| Formula | Symmetry | Method | Result |
|---|---|---|---|
| Zn5Sn2Si3N10 | I-4 | r2SCAN+rVV10 | enthalpy of formation -0.64 eV atom⁻¹ |
| VFe3B4 | Pmmn | r2SCAN | shear modulus 194 GPa; E-modulus 464 GPa |